DFT results

## GaCuCoLa2 [P21/m]
DFT-r2SCAN results
dNN(Co–Co): 2.36 Å
Cu–Ga nearest-neighbor distance: 2.47 Å
La–Co nearest-neighbor distance: 2.84 Å

## IrRu5Sc6 [Immm]
DFT-r2SCAN results
Sc–Ru nearest-neighbor distance: 2.76 Å
Sc–Ir nearest-neighbor distance: 2.78 Å

## Ti6CrFe5 [Immm]
DFT-r2SCAN results
Ti–Fe nearest-neighbor distance: 2.57 Å
Ti–Cr nearest-neighbor distance: 2.63 Å

## Rb3Ac3ThSe8 [R-3m]
r2SCAN+rVV10 results
Th–Se nearest-neighbor distance: 2.94 Å
Ac–Se nearest-neighbor distance: 3.10 Å
Rb–Se nearest-neighbor distance: 3.48 Å

## Ba2Au5Ge2 [P4/mmm]
DFT-r2SCAN results
Au–Ge nearest-neighbor distance: 2.50 Å
Ba–Au nearest-neighbor distance: 3.37 Å

## Mo2WTa [P4/mmm]
DFT-r2SCAN results
W–Mo nearest-neighbor distance: 2.74 Å
Ta–Mo nearest-neighbor distance: 2.78 Å

## SnRu2La4 [Cc]
DFT-r2SCAN results
La–Ru nearest-neighbor distance: 2.53 Å
Ru–Sn nearest-neighbor distance: 2.85 Å

## Ca4Mg3 [P6/mmm]
DFT-r2SCAN results
dNN(Mg–Mg): 3.18 Å
dNN(Ca–Ca): 3.30 Å